Formula & Space group & System & Theory & Elastic strain energy [meV/atom] & Average in-plane stress (σ$_{xx}$ + σ$_{yy}$)/2 (tensile > 0) [GPa] \\
\hline
Li2SnGeSe3S & Cm & +1.6% biaxial strain in the (100) plane, other dimensions held & r2SCAN & 3.211 & 1.292 \\
calcium aluminum carbide (CaAl$_{2}$C$_{2}$) & P-3m1 & -2.4% biaxial strain in the (0001) plane & r2SCAN & 18.02 & -9.597 \\